{"compound": "Mg3B4O9", "space_group": "C2/c, monoclinic", "system": "compare: mixture", "method": "LDA", "LDA equilibrium volume [Å3/atom]": 9.37, "E_f (LDA) [eV atom⁻¹]": -2.849}
{"compound": "MgCN2", "space_group": "C2/m, monoclinic", "method": "r2SCAN", "calculated band-gap energy [eV]": 4.63}
{"compound": "Mg2CoF6", "space_group": "P42/mnm", "system": "double counting: following, kelvin: 1200", "method": "PBEsol+DMFT at 1200 K, paramagnetic", "largest long-time local moment (z component, paramagnetic DMFT) [μ_B]": 2.9, "highest DMFT-calculated instantaneous local moment along the quantization axis [μ_B]": 2.96}
{"compound": "Sc3MnC4", "space_group": "Immm, orthorhombic", "method": "r2SCAN", "bulk modulus B [GPa]": 167}
{"compound": "Cr2TeO6", "space_group": "P42/mnm", "method": "r2SCAN+U", "formation enthalpy [eV atom⁻¹]": -1.91}
{"compound": "Sr4CaO5", "space_group": "I4/m, tetragonal", "method": "HSEsol", "calculated band-gap energy [eV]": 4.77}
{"compound": "CoMnSe2", "space_group": "Pna21", "method": "r2SCAN", "volumetric mass density [g cm⁻³]": 4.89, "formation energy with respect to competing phases [meV atom⁻¹]": 14}
{"compound": "CsSbBr6", "space_group": "F-43m, cubic", "method": "HSE06", "calculated lowest direct bandgap [eV]": 1.46}
{"compound": "CuZrF6", "space_group": "I4/mmm, tetragonal", "method": "PBE", "highest magnetic moment on any atom [μ_B]": 0.77, "μ0M [T]": 0.00, "lowest energy among non-FM spin configurations, referenced to FM [meV per magnetic atom]": -1}
{"compound": "MnHg", "space_group": "Pnma, orthorhombic", "experiment": "MnHg (Pm-3m): formation enthalpy -1 kcal/mol, or -0.0217 eV/atom", "method": "PBE", "formation enthalpy [eV atom⁻¹]": 0.35}
{"compound": "KNiSe2", "space_group": "R-3m, rhombohedral", "method": "r2SCAN+rVV10", "formation enthalpy [eV atom⁻¹]": -0.66}
{"compound": "K2PtP2", "space_group": "Cmcm", "system": "compare: mixture", "method": "PBEsol against the same mixture", "E(compound) − E(competing-phase mixture) in PBEsol [meV atom⁻¹]": 25}
{"compound": "Lu2Y2AgAu3", "space_group": "I-4m2, tetragonal", "method": "r2SCAN", "bulk modulus B [GPa]": 93}
{"compound": "La2SCl2", "space_group": "P-3m1, trigonal", "method": "PBE", "volumetric mass density [g cm⁻³]": 4.12, "formation energy with respect to competing phases [meV atom⁻¹]": -38, "cohesive energy [eV atom⁻¹]": 5.10, "density of states at the Fermi level [per eV per atom]": 0.39}
{"compound": "K2NiF5", "space_group": "Cmc21, orthorhombic", "method": "r2SCAN+U", "formation enthalpy [eV atom⁻¹]": -2.54}
{"compound": "KIr2Ge2", "space_group": "I4/mmm, tetragonal", "method": "r2SCAN, harmonic", "r2SCAN wavenumber of the lowest Γ-point optical phonon (negative when imaginary) [cm^-1]": 115, "highest Γ-point phonon frequency without LO-TO splitting (r2SCAN) [cm^-1]": 247, "lowest cell-doubling phonon frequency (r2SCAN, negative if imaginary) [cm^-1]": -37, "largest imaginary phonon frequency (r2SCAN, given as negative, 0 if none) [cm^-1]": -37, "r²SCAN maximum phonon frequency ω_max [cm^-1]": 249}